{"compound": "half-Heusler TiIrAs", "system": "at 4 gigapascals", "method": "r2SCAN", "volume [Å³ per atom]": 17}